Simulation summary

r2SCAN run on A-site-ordered perovskite Ru4Cu3SrO12 finished: mean ε2 of the transitions between bands from 800 to 2500 nm = 9.7, mean absorption of a small sphere in water from 700 to 1350 nm = 14.1 μm² per μm³, mean absorption of a small sphere in water from 400 to 700 nm = 15.8 μm² per μm³
anisotropic Eliashberg theory in PBEsol, with spin-orbit coupling run on rhombohedral Bi2AsTe (space group R-3m, #166) finished: superconducting temperature by anisotropic Eliashberg theory, with spin-orbit coupling = 4.1 K
AMSET without the carriers' screening of phonons (r2SCAN's bands fitted to HSE06's, with spin-orbit coupling) run on orthorhombic GaBeCuSe3 (space group C2221, #20), temperature: 600, bands: hse06, carriers: electrons, doping: 19 finished: Seebeck coefficient with 10¹⁹ electrons per cm³ at 600 K by AMSET = -181 μV/K, peak power factor with electrons at 600 K by AMSET = 5.5 μW/(cm K²), peak power factor with electrons at 600 K by AMSET along the best axis = 6.7 μW/(cm K²), ratio of the best axis's peak power factor with electrons at 600 K by AMSET to the worst axis's at that doping = 1.7, peak figure of merit with electrons at 600 K for an assumed lattice = 0.28
r2SCAN run on tetragonal ZnCuAgSiTe4(1 0 3) surface (space group I-4, #82) finished: surface energy = 0.41 J/m2